Calculated properties

Formula & Symmetry & System & Method & Result \\
\hline
orthorhombic Na$_{3}$Ca$_{2}$TaO$_{6}$ & Fddd, No. 70 & Cl incorporated on the O sublattice (Cl$_{O}$) (site 1 of 2), 1 in 12 & HLE17 & total magnetic moment per cell 0.994 μB \\
Ni$_{2}$SiO$_{4}$ spinel & - & As incorporated on the Si sublattice (As$_{Si}$), 1 in 8 & r2SCAN & total magnetic moment per cell 31 μB; largest single-site spin moment (m$_{max}$) 1.684 μB \\
monoclinic Sb$_{4}$Te$_{3}$ & C2/m, No. 12 & Mo incorporated on the Sb sublattice (Mo$_{Sb}$) (site 4 of 4), 1 in 24 & MS-B86bl & total magnetic moment per cell 2.99 μB; largest single-site spin moment (m$_{max}$) 2.246 μB \\
hexagonal Mg$_{3}$BN$_{3}$ & - & Ru incorporated on the Mg sublattice (Ru$_{Mg}$) (4-fold site), 1 in 18 & r2SCAN+rVV10 & total magnetic moment per cell 4 μB; largest single-site spin moment (m$_{max}$) 2.343 μB \\
monoclinic SrLa$_{2}$SnO$_{6}$ & P2$_{1}$/c, No. 14 & Al incorporated on the Sn sublattice (Al$_{Sn}$), 1 in 4 & BLYP & total magnetic moment per cell 1 μB; largest single-site spin moment (m$_{max}$) 0.227 μB \\
orthorhombic CsNa$_{2}$H$_{3}$ & Immm, No. 71 & Pb incorporated on the Na sublattice (Pb$_{Na}$), 1 in 18 & mBEEF & total magnetic moment per cell 0.998 μB; largest single-site spin moment (m$_{max}$) 0.254 μB \\
orthorhombic LaTaO$_{4}$ & Cmc2$_{1}$, No. 36 & Gd incorporated on the La sublattice (Gd$_{La}$), 1 in 4 & r2SCAN & total magnetic moment per cell 7 μB; largest single-site spin moment (m$_{max}$) 6.749 μB \\
rhombohedral Na$_{2}$AgTlF$_{6}$ & R3, No. 146 & Pb incorporated on the Tl sublattice (Pb$_{Tl}$), 1 in 4 & r2SCAN+rVV10 & total magnetic moment per cell 1 μB; largest single-site spin moment (m$_{max}$) 0.211 μB \\